Computed values

tetragonal MoWS6 (P4cc, No. 103) was studied in HSE06+D3 (remark: doubtful: the cell and its end members may not have kept one structure), where its energy of mixing from WS3 and MoS3 in the P4/ncc structure equals -2.659 meV/atom. orthorhombic LaZnInGa2 (Imm2, No. 44) was studied in PBEsol+D3, where its density of states within about 0.2 eV of the Fermi level equals 0.254 states/eV per atom. tetragonal BeCd2STe2 (I-4m2, No. 119) was studied in LDA, where its volume equals 25.7 Å³ per atom. rhombohedral B3GaAlSb5 (R3m, No. 160) was studied in AM05 (remark: doubtful: it includes the strain energy of another functional's geometry), where its energy of formation equals 0.36 eV per atom.